formula & system & theory & remark & result \\
\hline
α-quartz SiO2(0001) with Si–O–Si bridges closing the surface and no hydroxyls & C atom (bonded to 3 H and C; one of 2 alike) of intact adsorbed AlMe2(OiPr), adsorption density 0.70 nm⁻² & PBEsol ΔSCF on r²SCAN+rVV10 geometries & its lab check passed, but had no case like this & C 1s core-level binding energy (CLBE, from the surface's pre-adsorption vacuum level, aligned to one measured peak) 290.54 eV \\
hydroxylated monoclinic HfO2(-111) surface (2.3 terminal OH/nm², 2.3 bridging OH/nm²) & C atom (in C6H17HfN3; bonded to 3 H and N; one of 5 alike) of the adsorbed product of the step O-Hf(NMe2)3* + O → O-Hf(NMe2)2(NMeCH2)* + OH (earlier: Hf(NMe2)4 binds at O-H and loses NMe2 as HNMe2), adsorption density 0.76 nm⁻² & r²SCAN ΔSCF on r²SCAN+rVV10 geometries & its lab check passed, but had no case like this; the product may have lower forms & C 1s core-level binding energy (CLBE, from the surface's pre-adsorption vacuum level, aligned to one measured peak) 290.66 eV \\
β-Si3N4 (0001) with surface densities of 6.0 nm⁻² for NH2 and 6.0 nm⁻² for NH & C atom (in a molecule with no bond to the surface; bonded to H, 2 C and Hf; one of 8 alike) of intact adsorbed Hf(MeCp)2Me(OMe), adsorption density 0.67 nm⁻² & r²SCAN ΔSCF on r²SCAN+rVV10 geometries & its lab check passed, but had no case like this & C 1s core-level binding energy (CLBE, from the surface's pre-adsorption vacuum level, aligned to one measured peak) 288.84 eV \\
clean (-111) face of ZrO2 in the monoclinic phase & C atom (bonded to 3 H and Ga, and to Zr of the surface) of intact adsorbed GaMe3, adsorption density 0.75 nm⁻² & PBEsol ΔSCF on r²SCAN+rVV10 geometries & its lab check passed, but had no case like this & C 1s core-level binding energy (CLBE, from the surface's pre-adsorption vacuum level, aligned to one measured peak) 288.61 eV \\
bare Cu(111) & C atom (in CH3; bonded to 3 H, and to 3 Cu of the surface; one of 2 alike) of the adsorbed product of the step AlMe* → Al* + Me* (earlier: AlMe3 monomer dissociates at its bond to Me, then the fragment gives Me to the face), coverage 1.14 per nm² & r²SCAN ΔSCF on r²SCAN+rVV10 geometries & its lab check passed, but had no case like this; the product may have lower forms & C 1s core-level binding energy relative to EF (calibrated against one experimental peak) 283.62 eV \\
hydroxylated α-Al2O3(0001), with 15.3 bridging OH per nm² & C atom (in a molecule with no bond to the surface; bonded to 2 C and Si) of intact adsorbed SiPh(OMe)3, coverage 0.73 per nm² & PBEsol ΔSCF on r²SCAN+rVV10 geometries & its lab check passed, but had no case like this & C 1s core-level binding energy (CLBE, from the surface's pre-adsorption vacuum level, aligned to one measured peak) 289.43 eV \\
clean (0001) surface of ruthenium & C atom (bonded to 3 H and Hf, and to 3 Ru of the surface) of intact adsorbed Hf(MeCp)2Me(OMe), adsorption density 0.63 nm⁻² & RPBE ΔSCF on r²SCAN+rVV10 geometries & its lab check passed, but had no case like this; partly dissociated, with a bond stretched by over 18%; at best metastable, as a reacted form is lower & C 1s core-level binding energy relative to EF (calibrated against one experimental peak) 284.73 eV \\